Computed values

formula & system & theory & remark & result \\
\hline
gaseous N2H2 & name: diazene & binary-encounter-Bethe (BEB) theory on G0W0 levels//ωB97X-D3(BJ) & not checked against measurements & electron-impact ionization rate coefficient (Maxwellian electrons, kT = 2 eV) 8.2e-17 m³/s; electron-impact ionization rate coefficient (Maxwellian electrons, kT = 3 eV) 6.8e-16 m³/s; electron-impact ionization rate coefficient (Maxwellian electrons, kT = 5 eV) 4.7e-15 m³/s; electron-impact ionization rate coefficient (Maxwellian electrons, kT = 10 eV) 2.6e-14 m³/s \\
gaseous RuMeF2 & name: difluoro(methyl)ruthenium & binary-encounter-Bethe (BEB) theory on G0W0 levels//ωB97X-D3(BJ) & not checked against measurements & electron-impact ionization rate coefficient (Maxwellian electrons, kT = 2 eV) 1.8e-16 m³/s; electron-impact ionization rate coefficient (Maxwellian electrons, kT = 3 eV) 1.6e-15 m³/s; electron-impact ionization rate coefficient (Maxwellian electrons, kT = 5 eV) 1.2e-14 m³/s; electron-impact ionization rate coefficient (Maxwellian electrons, kT = 10 eV) 6.7e-14 m³/s \\
gaseous Ge(hmds)(OH) & name: (bis(trimethylsilyl)amido)(hydroxo)germanium & binary-encounter-Bethe (BEB) theory on G0W0 levels//ωB97X-D3(BJ) & not checked against measurements & electron-impact ionization rate coefficient (Maxwellian electrons, kT = 2 eV) 8.9e-16 m³/s; electron-impact ionization rate coefficient (Maxwellian electrons, kT = 3 eV) 7.3e-15 m³/s; electron-impact ionization rate coefficient (Maxwellian electrons, kT = 5 eV) 4.8e-14 m³/s; electron-impact ionization rate coefficient (Maxwellian electrons, kT = 10 eV) 2.5e-13 m³/s \\
gaseous SiMe3Br & name: bromotrimethylsilane & binary-encounter-Bethe (BEB) theory on G0W0 levels//ωB97X-D3(BJ) & not checked against measurements & electron-impact ionization rate coefficient (Maxwellian electrons, kT = 2 eV) 4e-16 m³/s; electron-impact ionization rate coefficient (Maxwellian electrons, kT = 3 eV) 3.6e-15 m³/s; electron-impact ionization rate coefficient (Maxwellian electrons, kT = 5 eV) 2.4e-14 m³/s; electron-impact ionization rate coefficient (Maxwellian electrons, kT = 10 eV) 1.3e-13 m³/s \\
gaseous Ti(OiPr)2 & name: diisopropoxotitanium & binary-encounter-Bethe (BEB) theory on G0W0 levels//ωB97X-D3(BJ) & not checked against measurements & electron-impact ionization rate coefficient (Maxwellian electrons, kT = 2 eV) 1.1e-15 m³/s; electron-impact ionization rate coefficient (Maxwellian electrons, kT = 3 eV) 6.5e-15 m³/s; electron-impact ionization rate coefficient (Maxwellian electrons, kT = 5 eV) 3.7e-14 m³/s; electron-impact ionization rate coefficient (Maxwellian electrons, kT = 10 eV) 1.8e-13 m³/s \\
gaseous NbF4(NHtBu) & name: (tert-butylamido)tetrafluoroniobium & binary-encounter-Bethe (BEB) theory on G0W0 levels//ωB97X-D3(BJ) & not checked against measurements & electron-impact ionization rate coefficient (Maxwellian electrons, kT = 2 eV) 1.9e-16 m³/s; electron-impact ionization rate coefficient (Maxwellian electrons, kT = 3 eV) 2.1e-15 m³/s; electron-impact ionization rate coefficient (Maxwellian electrons, kT = 5 eV) 1.8e-14 m³/s; electron-impact ionization rate coefficient (Maxwellian electrons, kT = 10 eV) 1.2e-13 m³/s \\
gaseous W(NH2)2 & name: diamidotungsten & binary-encounter-Bethe (BEB) theory on G0W0 levels//ωB97X-D3(BJ) & not checked against measurements; a ground state's spin is unsure & electron-impact ionization rate coefficient (Maxwellian electrons, kT = 2 eV) 1.3e-15 m³/s; electron-impact ionization rate coefficient (Maxwellian electrons, kT = 3 eV) 6.7e-15 m³/s; electron-impact ionization rate coefficient (Maxwellian electrons, kT = 5 eV) 3e-14 m³/s; electron-impact ionization rate coefficient (Maxwellian electrons, kT = 10 eV) 1.2e-13 m³/s \\
gaseous BMe(PH3) & name: methyl(phosphine)boron & binary-encounter-Bethe (BEB) theory on G0W0 levels//ωB97X-D3(BJ) & not checked against measurements; a ground state's spin is unsure & electron-impact ionization rate coefficient (Maxwellian electrons, kT = 2 eV) 1.2e-15 m³/s; electron-impact ionization rate coefficient (Maxwellian electrons, kT = 3 eV) 5.5e-15 m³/s; electron-impact ionization rate coefficient (Maxwellian electrons, kT = 5 eV) 2.4e-14 m³/s; electron-impact ionization rate coefficient (Maxwellian electrons, kT = 10 eV) 9.8e-14 m³/s \\
gaseous Zn(CF3)2 & name: bis(trifluoromethyl)zinc & binary-encounter-Bethe (BEB) theory on G0W0 levels//ωB97X-D3(BJ) & not checked against measurements & electron-impact ionization rate coefficient (Maxwellian electrons, kT = 2 eV) 5.4e-17 m³/s; electron-impact ionization rate coefficient (Maxwellian electrons, kT = 3 eV) 6.9e-16 m³/s; electron-impact ionization rate coefficient (Maxwellian electrons, kT = 5 eV) 6.9e-15 m³/s; electron-impact ionization rate coefficient (Maxwellian electrons, kT = 10 eV) 5.3e-14 m³/s \\
gaseous Hf(OH) & name: hydroxohafnium & binary-encounter-Bethe (BEB) theory on G0W0 levels//ωB97X-D3(BJ) & not checked against measurements & electron-impact ionization rate coefficient (Maxwellian electrons, kT = 2 eV) 2.5e-15 m³/s; electron-impact ionization rate coefficient (Maxwellian electrons, kT = 3 eV) 1e-14 m³/s; electron-impact ionization rate coefficient (Maxwellian electrons, kT = 5 eV) 3.5e-14 m³/s; electron-impact ionization rate coefficient (Maxwellian electrons, kT = 10 eV) 1.1e-13 m³/s \\
gaseous SiMe2Cl2 & name: dichlorodimethylsilane & binary-encounter-Bethe (BEB) theory on G0W0 levels//ωB97X-D3(BJ) & not checked against measurements & electron-impact ionization rate coefficient (Maxwellian electrons, kT = 2 eV) 2.4e-16 m³/s; electron-impact ionization rate coefficient (Maxwellian electrons, kT = 3 eV) 2.5e-15 m³/s; electron-impact ionization rate coefficient (Maxwellian electrons, kT = 5 eV) 1.9e-14 m³/s; electron-impact ionization rate coefficient (Maxwellian electrons, kT = 10 eV) 1.1e-13 m³/s \\
gaseous MoCp2F2 & name: bis(cyclopentadienyl)difluoromolybdenum & binary-encounter-Bethe (BEB) theory on G0W0 levels//ωB97X-D3(BJ) & not checked against measurements & electron-impact ionization rate coefficient (Maxwellian electrons, kT = 2 eV) 1.4e-15 m³/s; electron-impact ionization rate coefficient (Maxwellian electrons, kT = 3 eV) 8.4e-15 m³/s; electron-impact ionization rate coefficient (Maxwellian electrons, kT = 5 eV) 4.6e-14 m³/s; electron-impact ionization rate coefficient (Maxwellian electrons, kT = 10 eV) 2.2e-13 m³/s \\
gaseous c-C5F8 & name: octafluorocyclopentene & binary-encounter-Bethe (BEB) theory on G0W0 levels//ωB97X-D3(BJ) & not checked against measurements & electron-impact ionization rate coefficient (Maxwellian electrons, kT = 2 eV) 5.5e-17 m³/s; electron-impact ionization rate coefficient (Maxwellian electrons, kT = 3 eV) 7.5e-16 m³/s; electron-impact ionization rate coefficient (Maxwellian electrons, kT = 5 eV) 8e-15 m³/s; electron-impact ionization rate coefficient (Maxwellian electrons, kT = 10 eV) 6.4e-14 m³/s \\
gaseous AlH2(NH2) & name: amidodihydridoaluminium & binary-encounter-Bethe (BEB) theory on G0W0 levels//ωB97X-D3(BJ) & not checked against measurements & electron-impact ionization rate coefficient (Maxwellian electrons, kT = 2 eV) 1.9e-16 m³/s; electron-impact ionization rate coefficient (Maxwellian electrons, kT = 3 eV) 1.6e-15 m³/s; electron-impact ionization rate coefficient (Maxwellian electrons, kT = 5 eV) 1.1e-14 m³/s; electron-impact ionization rate coefficient (Maxwellian electrons, kT = 10 eV) 5.2e-14 m³/s \\
gaseous FeBr2(CO) & name: dibromo(carbonyl)iron & binary-encounter-Bethe (BEB) theory on Hartree-Fock orbitals with an ωB97M-V threshold & not checked against measurements; its ionization threshold is unsure & electron-impact ionization rate coefficient (Maxwellian electrons, kT = 2 eV) 3.7e-16 m³/s; electron-impact ionization rate coefficient (Maxwellian electrons, kT = 3 eV) 3.1e-15 m³/s; electron-impact ionization rate coefficient (Maxwellian electrons, kT = 5 eV) 2e-14 m³/s \\
gaseous Hf(NMe2)(OH)3 & name: (dimethylamido)trihydroxohafnium & binary-encounter-Bethe (BEB) theory on G0W0 levels//ωB97X-D3(BJ) & not checked against measurements & electron-impact ionization rate coefficient (Maxwellian electrons, kT = 2 eV) 5.7e-16 m³/s; electron-impact ionization rate coefficient (Maxwellian electrons, kT = 3 eV) 4.2e-15 m³/s; electron-impact ionization rate coefficient (Maxwellian electrons, kT = 5 eV) 2.6e-14 m³/s; electron-impact ionization rate coefficient (Maxwellian electrons, kT = 10 eV) 1.3e-13 m³/s \\
gaseous ScCp2Br & name: bromobis(cyclopentadienyl)scandium & binary-encounter-Bethe (BEB) theory on Hartree-Fock orbitals with an ωB97M-V threshold & not checked against measurements & electron-impact ionization rate coefficient (Maxwellian electrons, kT = 2 eV) 1.2e-15 m³/s; electron-impact ionization rate coefficient (Maxwellian electrons, kT = 3 eV) 8.1e-15 m³/s; electron-impact ionization rate coefficient (Maxwellian electrons, kT = 5 eV) 4.6e-14 m³/s; electron-impact ionization rate coefficient (Maxwellian electrons, kT = 10 eV) 2.1e-13 m³/s \\
gaseous HfF(NMe2)3 & name: tris(dimethylamido)fluorohafnium & binary-encounter-Bethe (BEB) theory on Hartree-Fock orbitals with an ωB97M-V threshold & not checked against measurements & electron-impact ionization rate coefficient (Maxwellian electrons, kT = 2 eV) 1e-15 m³/s; electron-impact ionization rate coefficient (Maxwellian electrons, kT = 3 eV) 6.4e-15 m³/s; electron-impact ionization rate coefficient (Maxwellian electrons, kT = 5 eV) 3.7e-14 m³/s \\
gaseous (CF3CO)2O & name: trifluoroacetic anhydride & binary-encounter-Bethe (BEB) theory on G0W0 levels//ωB97X-D3(BJ) & not checked against measurements & electron-impact ionization rate coefficient (Maxwellian electrons, kT = 2 eV) 4.7e-17 m³/s; electron-impact ionization rate coefficient (Maxwellian electrons, kT = 3 eV) 7.1e-16 m³/s; electron-impact ionization rate coefficient (Maxwellian electrons, kT = 5 eV) 7.9e-15 m³/s; electron-impact ionization rate coefficient (Maxwellian electrons, kT = 10 eV) 6.5e-14 m³/s \\
gaseous Pt(MeCp)HMe2 & name: hydridodimethyl(methylcyclopentadienyl)platinum & binary-encounter-Bethe (BEB) theory on Hartree-Fock orbitals with an ωB97M-V threshold & not checked against measurements & electron-impact ionization rate coefficient (Maxwellian electrons, kT = 2 eV) 1e-15 m³/s; electron-impact ionization rate coefficient (Maxwellian electrons, kT = 3 eV) 6.5e-15 m³/s; electron-impact ionization rate coefficient (Maxwellian electrons, kT = 5 eV) 3.7e-14 m³/s; electron-impact ionization rate coefficient (Maxwellian electrons, kT = 10 eV) 1.8e-13 m³/s \\
gaseous BMe2(NC4H8) & name: dimethyl(pyrrolidino)borane & binary-encounter-Bethe (BEB) theory on G0W0 levels//ωB97X-D3(BJ) & not checked against measurements & electron-impact ionization rate coefficient (Maxwellian electrons, kT = 2 eV) 4.6e-16 m³/s; electron-impact ionization rate coefficient (Maxwellian electrons, kT = 3 eV) 3.9e-15 m³/s; electron-impact ionization rate coefficient (Maxwellian electrons, kT = 5 eV) 2.7e-14 m³/s; electron-impact ionization rate coefficient (Maxwellian electrons, kT = 10 eV) 1.5e-13 m³/s \\
gaseous HfClBr3 & name: tribromochlorohafnium & binary-encounter-Bethe (BEB) theory on G0W0 levels//ωB97X-D3(BJ) & not checked against measurements & electron-impact ionization rate coefficient (Maxwellian electrons, kT = 2 eV) 4.6e-16 m³/s; electron-impact ionization rate coefficient (Maxwellian electrons, kT = 3 eV) 4.4e-15 m³/s; electron-impact ionization rate coefficient (Maxwellian electrons, kT = 5 eV) 3e-14 m³/s; electron-impact ionization rate coefficient (Maxwellian electrons, kT = 10 eV) 1.5e-13 m³/s \\
gaseous furan & - & binary-encounter-Bethe (BEB) theory on G0W0 levels//ωB97X-D3(BJ) & not checked against measurements & electron-impact ionization rate coefficient (Maxwellian electrons, kT = 2 eV) 3.3e-16 m³/s; electron-impact ionization rate coefficient (Maxwellian electrons, kT = 3 eV) 2.3e-15 m³/s; electron-impact ionization rate coefficient (Maxwellian electrons, kT = 5 eV) 1.4e-14 m³/s; electron-impact ionization rate coefficient (Maxwellian electrons, kT = 10 eV) 7.1e-14 m³/s \\
gaseous AlHMeCl & name: chlorohydrido(methyl)aluminium & binary-encounter-Bethe (BEB) theory on G0W0 levels//ωB97X-D3(BJ) & not checked against measurements & electron-impact ionization rate coefficient (Maxwellian electrons, kT = 2 eV) 1.9e-16 m³/s; electron-impact ionization rate coefficient (Maxwellian electrons, kT = 3 eV) 1.9e-15 m³/s; electron-impact ionization rate coefficient (Maxwellian electrons, kT = 5 eV) 1.4e-14 m³/s; electron-impact ionization rate coefficient (Maxwellian electrons, kT = 10 eV) 7.4e-14 m³/s \\
gaseous LaH(iPr)2 & name: hydridodiisopropyllanthanum & binary-encounter-Bethe (BEB) theory on Hartree-Fock orbitals with an ωB97M-V threshold & not checked against measurements & electron-impact ionization rate coefficient (Maxwellian electrons, kT = 2 eV) 1.7e-15 m³/s; electron-impact ionization rate coefficient (Maxwellian electrons, kT = 3 eV) 9e-15 m³/s; electron-impact ionization rate coefficient (Maxwellian electrons, kT = 5 eV) 4.3e-14 m³/s; electron-impact ionization rate coefficient (Maxwellian electrons, kT = 10 eV) 1.9e-13 m³/s \\
gaseous BH(NEt2) & name: (diethylamido)hydridoboron & binary-encounter-Bethe (BEB) theory on G0W0 levels//ωB97X-D3(BJ) & not checked against measurements & electron-impact ionization rate coefficient (Maxwellian electrons, kT = 2 eV) 5.5e-16 m³/s; electron-impact ionization rate coefficient (Maxwellian electrons, kT = 3 eV) 3.7e-15 m³/s; electron-impact ionization rate coefficient (Maxwellian electrons, kT = 5 eV) 2.2e-14 m³/s; electron-impact ionization rate coefficient (Maxwellian electrons, kT = 10 eV) 1.1e-13 m³/s \\
gaseous NO & name: nitric oxide & binary-encounter-Bethe (BEB) theory on G0W0 levels//ωB97X-D3(BJ) & not checked against measurements & electron-impact ionization rate coefficient (Maxwellian electrons, kT = 2 eV) 4.4e-17 m³/s; electron-impact ionization rate coefficient (Maxwellian electrons, kT = 3 eV) 3.4e-16 m³/s; electron-impact ionization rate coefficient (Maxwellian electrons, kT = 5 eV) 2.3e-15 m³/s; electron-impact ionization rate coefficient (Maxwellian electrons, kT = 10 eV) 1.4e-14 m³/s \\
gaseous Zr(NHtBu)(OMe)3 & name: (tert-butylamido)trimethoxozirconium & binary-encounter-Bethe (BEB) theory on G0W0 levels//ωB97X-D3(BJ) & not checked against measurements & electron-impact ionization rate coefficient (Maxwellian electrons, kT = 2 eV) 9e-16 m³/s; electron-impact ionization rate coefficient (Maxwellian electrons, kT = 3 eV) 7e-15 m³/s; electron-impact ionization rate coefficient (Maxwellian electrons, kT = 5 eV) 4.5e-14 m³/s; electron-impact ionization rate coefficient (Maxwellian electrons, kT = 10 eV) 2.3e-13 m³/s \\
gaseous Mn(EtCp) & name: (ethylcyclopentadienyl)manganese & binary-encounter-Bethe (BEB) theory on G0W0 levels//ωB97X-D3(BJ) & not checked against measurements & electron-impact ionization rate coefficient (Maxwellian electrons, kT = 2 eV) 1.4e-15 m³/s; electron-impact ionization rate coefficient (Maxwellian electrons, kT = 3 eV) 7.8e-15 m³/s; electron-impact ionization rate coefficient (Maxwellian electrons, kT = 5 eV) 3.8e-14 m³/s; electron-impact ionization rate coefficient (Maxwellian electrons, kT = 10 eV) 1.7e-13 m³/s \\
gaseous Hf(SiH3)(NMe2)3 & name: tris(dimethylamido)(silyl)hafnium & binary-encounter-Bethe (BEB) theory on G0W0 levels//ωB97X-D3(BJ) & not checked against measurements & electron-impact ionization rate coefficient (Maxwellian electrons, kT = 2 eV) 1.6e-15 m³/s; electron-impact ionization rate coefficient (Maxwellian electrons, kT = 3 eV) 1.1e-14 m³/s; electron-impact ionization rate coefficient (Maxwellian electrons, kT = 5 eV) 5.9e-14 m³/s; electron-impact ionization rate coefficient (Maxwellian electrons, kT = 10 eV) 2.8e-13 m³/s \\
gaseous Co(CO)2(NO)(NMe3) & name: dicarbonyl(nitrosyl)(trimethylamine)cobalt & binary-encounter-Bethe (BEB) theory on G0W0 levels//ωB97X-D3(BJ) & not checked against measurements; spin-contaminated & electron-impact ionization rate coefficient (Maxwellian electrons, kT = 2 eV) 8.6e-16 m³/s; electron-impact ionization rate coefficient (Maxwellian electrons, kT = 3 eV) 5.2e-15 m³/s; electron-impact ionization rate coefficient (Maxwellian electrons, kT = 5 eV) 3e-14 m³/s; electron-impact ionization rate coefficient (Maxwellian electrons, kT = 10 eV) 1.5e-13 m³/s \\
gaseous Ni(CNMe) & name: (methyl isocyanide)nickel & binary-encounter-Bethe (BEB) theory on G0W0 levels//ωB97X-D3(BJ) & not checked against measurements & electron-impact ionization rate coefficient (Maxwellian electrons, kT = 2 eV) 1.9e-15 m³/s; electron-impact ionization rate coefficient (Maxwellian electrons, kT = 3 eV) 7.8e-15 m³/s; electron-impact ionization rate coefficient (Maxwellian electrons, kT = 5 eV) 3e-14 m³/s; electron-impact ionization rate coefficient (Maxwellian electrons, kT = 10 eV) 1.1e-13 m³/s \\